First-principles data

- lone copper adatom at a B step on Cu(111) whose edge has tin in every second site: transition-state theory on RPBE with r2SCAN+rVV10's prefactor (remark: the same calculation in r2SCAN+rVV10 missed its lab check on barriers; the adatom is metastable, as it's lower once it enters or rearranges the surface; the added element's arrangement is assumed) k_hop,down per path (T = 25 °C) 7800 s⁻¹, k_hop,down per path (T = 100 °C) 410000 s⁻¹, k_hop,down per path (T = 250 °C) 3.7e+07 s⁻¹, k_hop,down per path (T = 400 °C) 4.5e+08 s⁻¹